Simulation summary

1. amorphous HfO2 with 6.7 OH per nm², reaction MoO2Cl2 → MoO2Cl* + Cl* at a full inhibitor layer of acetylacetone (enol) (bound by Hacac + OH* → C5H7O2* + H2O; 3.3 per nm²), less one molecule per cell,, 1.19 nm² cell: ωB97M-V//r2SCAN+rVV10 (remark: not checked against measurements; one patch of a glass that a learned potential made; the inhibitors move aside, over an unknown barrier; the top may be a constrained point on the way into the layer; the top of the way in, as none of the reaction's own was located) transition-state energy (relative to the separated reactants) -0.25 eV, shift of the transition-state energy by the inhibitor (inhibited less uninhibited surface, each at its best site) 1.35 eV
2. TiN(100) (clean surface), reaction RuO4 → RuO3* + O* at a full inhibitor layer of (dimethylamino)dimethyl(octyl)silane (bound by SiMe2(nOct)(NMe2) → SiC12H28N* + ½ H2; 1.1 per nm²), 1.78 nm² cell: r2SCAN+rVV10 (remark: not checked against measurements; from a constrained structure, not a true saddle; other bonds change too) transition-state energy (relative to the separated reactants) -8.90 eV, shift of the transition-state energy by the inhibitor (inhibited less uninhibited surface, each at its best site) -1.91 eV
3. pristine W(110), reaction [C6H5FN]* + MoCl5 → Cl* + [C6H5FN]MoCl4* at a full inhibitor layer of FC6H4NH2 (bound by FC6H4NH2 → C6H5NF* + ½ H2; 2.7 per nm²), 1.48 nm² cell, gas at 10 Pa: transition-state theory on r2SCAN+rVV10 (remark: not checked against measurements; each molecule is taken to wait as the bound ion; from a constrained structure, not a true saddle; the adsorbed precursor is ionized, so this holds only at about one per cell; with estimated vibrations) Arrhenius activation energy of the reaction from the adsorbed state (400 °C) 0.80 eV, log10 of the prefactor of the reaction from the adsorbed state in s⁻¹ (400 °C) 11.4, log10 of the rate constant of the reaction from the adsorbed state in s⁻¹ (400 °C) 5.4, log10 of the forward rate per site in s⁻¹, ignoring the reverse reaction (400 °C) 4.0
4. OH-terminated amorphous SiO2 (4.1 OH nm⁻²), reaction C6H15Si* + H2 → C6H16Si + H* at a full inhibitor layer of butyl(dimethylamino)dimethylsilane (bound by SiMe2(nBu)(NMe2) + H* → SiC6H15* + C2H7N; 2.1 per nm²), 1.45 nm² cell: r2SCAN+rVV10 (remark: one patch of a glass that a learned potential made; the slab has a lower form) Si-H distance at the transition state (a bond that the reaction forms) 1.76 Å, H-O distance at the transition state (a bond that the reaction forms) 1.46 Å, H-H distance at the transition state (a bond that the reaction breaks) 0.86 Å, Si-O distance at the transition state (a bond that the reaction breaks) 2.27 Å, lower bound on the transition state's imaginary frequency 695 cm-1, zero-point correction to the transition-state energy (relative to the separated reactants) 0.14 eV
5. pristine Ru(10-10), reaction Ru(EtCp)2 → C14H17Ru* + H* (by C-H scission; Ru(EtCp)2 = bis(ethylcyclopentadienyl)ruthenium) at a full inhibitor layer of (dimethylamino)trimethylsilane (bound by SiMe3(NMe2) → SiC5H14N* + ½ H2; 2.2 per nm²), 0.92 nm² cell: optB88-vdW//r2SCAN+rVV10 (remark: not checked against measurements; its electronic state is in doubt; r2SCAN+rVV10's magnetism here may be an artefact) transition-state energy (relative to the separated reactants) -0.38 eV, activation barrier (from the adsorbed state) 0.96 eV, shift of the transition-state energy by the inhibitor (inhibited less uninhibited surface, each at its best site) 2.76 eV, reaction energy (from the separated reactants to the adsorbed products) -1.10 eV